Simulation summary

## an O vacancy in amorphous InGaZnO4, 168-atom sample no. 2
HSE06 (relaxed in HSE06) + transition-state theory with r2SCAN prefactors results
remark: a learned potential made the glass; not checked against measurements
log10(D [cm²/s]) (q = +2, T = 100 °C): -17.9
log10(D [cm²/s]) (q = +2, T = 200 °C): -14.5
log10(D [cm²/s]) (q = +2, T = 300 °C): -12.3
log10(D [cm²/s]) (q = +2, T = 400 °C): -10.7

## oxygen vacancy in amorphous Ga–Zn–O (Ga:Zn = 1:2), 156-atom sample no. 7
r2SCAN + transition-state theory results
remark: a learned potential made the glass; not checked against measurements; corrected for the glass's own relaxation
log10(D [cm²/s]) (q = +2, T = 100 °C): -18.6
log10(D [cm²/s]) (q = +2, T = 200 °C): -14.8
log10(D [cm²/s]) (q = +2, T = 300 °C): -12.4
log10(D [cm²/s]) (q = +2, T = 400 °C): -10.6

## O vacancy in amorphous In–Ga–Zn–O with a cation ratio In:Ga:Zn of 1:1:4, 156-atom sample no. 2
HSE06 + transition-state theory with r2SCAN prefactors results
remark: a learned potential made the glass; not checked against measurements; corrected for the glass's own relaxation
log10(D [cm²/s]) (q = +2, T = 100 °C): -19.7
log10(D [cm²/s]) (q = +2, T = 200 °C): -15.4
log10(D [cm²/s]) (q = +2, T = 300 °C): -12.6
log10(D [cm²/s]) (q = +2, T = 400 °C): -10.6

## oxygen vacancy in amorphous In–Ga–O (In:Ga = 1:5), 180-atom sample no. 5
r2SCAN + transition-state theory results
remark: a learned potential made the glass; not checked against measurements
log10(D [cm²/s]) (q = +2, T = 100 °C): -20.0
log10(D [cm²/s]) (q = +2, T = 200 °C): -16.1
log10(D [cm²/s]) (q = +2, T = 300 °C): -13.5
log10(D [cm²/s]) (q = +2, T = 400 °C): -11.7